{"compound": "(101) surface of α-cristobalite SiO2 with 4.9 Q³ silanols/nm²", "system": "band of the symmetric N-C stretch of CH3 bonded to N (3 modes per cell) at the reacting site after the step Mg-O-H* + Hf(NMe2)4 → Mg-O-Hf(NMe2)3* + HNMe2 (earlier: MgCp2 binds at O-H and loses Cp as CpH, then H2O replaces the grafted group's Cp with OH, releasing CpH), computational cell 1.6 nm² in area", "method": "GGA-PBEsol", "remark": "such values missed their lab check in r2SCAN+rVV10; the product may have lower forms", "intensity-weighted average harmonic wavenumber [cm^-1]": 954}